Computed values

orthorhombic La2MoN3 (space group Immm, No. 71) by r2SCAN → lanthanum 5d density of states at the Fermi energy per eV per lanthanum atom 0.36, lanthanum 4f density of states at the Fermi energy per eV per lanthanum atom 0.077, molybdenum 4d density of states at the Fermi energy per eV per molybdenum atom 1.17, nitrogen 2p density of states at the Fermi energy per eV per nitrogen atom 0.18
tetragonal Ca2ScAg2 (space group P4/mbm, No. 127) by r2SCAN → Re εr at 633 nm wavelength -9.8, imaginary relative permittivity (2nk) at 633 nm 14
monoclinic NdYNBr3 (space group C2/m, No. 12) by r²SCAN+rVV10 → electron effective mass m* (in-plane) 1.5 mₑ, electron DOS effective mass 1.5 mₑ, effective density of states at the conduction band edge at 300 K 4.6e+19 per cm³, energy difference between the first and second conduction bands 1.34 eV, hole mass 2.5 mₑ, hole mass mh along the layers 1.7 mₑ
tetragonal Ti3Nb2In (space group P4/mmm, No. 123) by r2SCAN → volume 18.3 Å³ per atom